We ran r²SCAN+D3(BJ) on C14N2H6SeS in P1 (at 3 GPa) and found that its computed E_g is 1.57 eV.
When germanium ditelluride in Pa-3 (lattice parameters set to PbTe2 values) is calculated with MN12-SX, the computed E_g is 1.06 eV. Experiment gives GeTe2 (phase not stated) an optical gap of 0.84 eV (film, annealed at 80 °C, partly crystallised, Tauc plot).
We ran GW (G0W0 from r²SCAN) on rhombohedral sulphur in R-3 and found that its computed E_g is 4.15 eV. As measured, S (native sulfur, Fddd) has a band gap of 2.6 eV (approximate).
We ran DFT-HSE06 on In2TiN3 in Cmmm and found that its computed E_g is 0.00 eV.
We ran DFT-HSE06 on NiPd2Sn4 in Cm (biaxially strained by -3% in the (010) plane) and found that its computed E_g is 0.00 eV.
When platinum monoxide in P42/m is calculated with DFT-r2SCAN, the computed E_g is 0.00 eV. In the lab, PtO (phase not stated) shows a band gap of 1.3 eV (anodic passive film on the metal).
When Pt4Ni3Sn in I4/mmm (spins alternating (100) planes) is calculated with DFT-HSE06, the computed E_g is 0.00 eV.
We ran DFT-PBEsol on Sr2ScIn3O8 in R-3m and found that its computed E_g is 2.06 eV.
We ran DFT-HSE06 on NiIr2Se4 in C2/m (-1.6% [001] uniaxial strain) and found that its computed E_g is 0.00 eV.
When CuAuInAlTe4 in I-4 (biaxially strained by +1.6% in the (110) plane) is calculated with DFT (LDA), the computed E_g is 0.00 eV.
We ran DFT-HSE06 on HfNb2Si3Ge3 in C2 and found that its computed E_g is 0.00 eV.
When HfNbSe2Te2 in P3m1 is calculated with DFT-HSE06, the computed E_g is 0.00 eV.
When Ga6As3P2Sb in Cm (+2% [001] uniaxial strain) is calculated with LC-ωPBE, the computed E_g is 4.99 eV.
We ran vdW-DF-cx on PbLaBiZrO6 in R3 and found that its computed E_g is 2.74 eV.
When TiNbPd8 in P4/m (at 4 GPa) is calculated with DFT-HSE06, the computed E_g is 0.00 eV.
When vanadium disulfide in P63mc is calculated with HSE06+D3(BJ), the computed E_g is 0.00 eV.